With r2SCAN + T-matrix and Boltzmann transport, we obtain for a C_Si center in beta-Si3N4 (uncharged defects at 1E20/cm3, mean over crystal directions) (remark: this method missed its lab check; this method makes the pure crystal's conductivity far too high) an added thermal resistivity at 300 K of 1.4 m K/kW.